DFT results

r²SCAN predicts that Ba2La2Si3Ge (space group Cm) has a mean distance from Si to its 2 nearest neighbours of 2.481 Å and a mean distance from Ge to its 2 nearest neighbours of 2.536 Å.